GGA-PBEsol predicts that Mg2CdZnS4 (space group P-42m) has a computed band gap of 2.27 eV. MGGAC predicts that SiGe (space group P21) (-1% uniaxial strain along [100]) has a computed band gap of 1.67 eV. In the lab, Si0.5Ge0.5 (alloy, amorphous) shows an optical gap of 1.45 eV (film, hydrogenated a-Si,Ge:H, about 50 at.% Ge, glow discharge, Tauc plot). rVV10 predicts that trigonal Mg1 O8 Zn7 (space group P3m1) (-1.5% biaxial strain in the (0001) plane) has a computed band gap of 0.94 eV. rMS-RPBEl predicts that tetragonal Ag1 Pt1 Si2 Sr1 (space group I$\bar{4}$m2) has a computed band gap of 0.00 eV.